DFT-r2SCAN predicts that K3Na(BO3)2 [P-3m1] has a valence-band hole effective mass within the ab plane of 3.6 m_0 and a hole effective mass along c of 42 m_0.
DFT-r2SCAN predicts that Sm₃Pt₇Sb₄ [#12] has a ρλ along the worst axis of 40.3 ×10⁻¹⁶ Ω m².
DFT-r2SCAN predicts that Sc₆IrPd₅ [#65] has a Sc 3d partial density of states at the Fermi level per eV per Sc atom of 0.59, an Ir 5d partial density of states at the Fermi level per eV per Ir atom of 0.35 and a Pd 4d partial density of states at the Fermi level per eV per Pd atom of 0.21.
r2SCAN+rVV10 gives La₄P₂Cl₃ [#164] a CIELAB lightness L* of 38, a CIELAB a* (+ red, − green) of 2, a CIELAB yellow-blue coordinate b* of -21 and a chroma C* of 21.
DFT-r2SCAN predicts that CaY₄S₇ [#8] has a K0 of 74 GPa.
DFT-r2SCAN predicts that YFe₆Zn₆ [#71] has a theoretical band gap of 0.00 eV.
DFT-r2SCAN predicts that Zr₂Rh₃Ir₃ [#47] has a shortest Ir–Ir bond length of 2.78 Å, a NN Zr–Rh separation of 2.78 Å and a NN Rh–Ir separation of 2.79 Å.
DFT-r2SCAN predicts that Hf₆TaIn₅ [#65] has a mean Hf Bader volume of 18.2 Å^3, a mean Ta Bader volume of 22.9 Å^3 and a mean In Bader volume of 24.4 Å^3.
DFT-r2SCAN predicts that PtPb₂ [#140] has an elastic stiffness constant C11 of 114 GPa, an elastic stiffness constant C12 of 65.4 GPa, an elastic stiffness constant C13 of 64.4 GPa, an elastic stiffness constant C33 of 132 GPa, an elastic stiffness constant C44 of 8.9 GPa and an elastic stiffness constant C66 of 15.8 GPa.
DFT-r2SCAN predicts that LaMgPd2Si2 [P-3m1] has a plasma frequency ωp of 5.14 eV, a root-mean-square Fermi velocity of 6.28 ×10⁵ m/s, a λ × ρ0 of 12.0 ×10⁻¹⁶ Ω m², a minimum plasma energy ħω_p of 4.06 eV, a largest principal plasma frequency of 5.60 eV and a product of bulk resistivity and mean free path (ρ0λ) along the optimal axis of 10.3 ×10⁻¹⁶ Ω m².
DFT-r2SCAN gives Cu₂Zn [#63] a ⟨q_Bader⟩(Cu) of -0.10 e and a ⟨q_Bader⟩(Zn) of 0.19 e.
r2SCAN+rVV10 gives Fr₂Sb₃ [#69] a distance to the convex hull of 18 meV/atom, a crystal density of 5.46 g/cm3 and a DFT+SOC formation energy of -0.462 eV/atom.
DFT-r2SCAN predicts that Ba(SCN)Cl [#11] has a modulus of elasticity in shear of 13.6 GPa, an elastic modulus of 35.4 GPa, a Poisson's ratio of 0.30, a crystal density of 3.26 g/cm3, a bulk modulus −V(∂P/∂V) of 27.6 GPa and an A^U of 0.96.
DFT-r2SCAN predicts that KCaVO4 [Cmcm] has a NN V–O separation of 1.68 Å, a NN Ca–O separation of 2.31 Å and a NN K–O separation of 2.57 Å.
DFT-HSE06 gives C10H8Cl2CoN2 [P-1] a theoretical smallest direct gap of 3.25 eV.
DFT-r2SCAN gives ScV₃Ru₄ [#123] a NN V–Ru separation of 2.59 Å and a NN Sc–Ru separation of 2.67 Å.